DFT results

La2ThTaO6Cl3 in Pm was studied in r²SCAN, where its ΔHf equals -3.5 eV per atom.

Within r²SCAN, Fe2RuZnC in P4/mmm is found to have a ΔHf of 0.1 eV per atom.